First-principles data

The (11-20) surface of Sc4RhInGa2 (R-3m) (9.5 Å film) was studied in DFT-HSE06, where its calculated electronic band gap equals 0.00 eV.

A (110) film of YPdNiIn (about 9 Å thick) was studied in TASK, where its near-Fermi-level density of states (DOS, window half-width ≈ 0.2 eV) equals 0.513 states/eV per atom.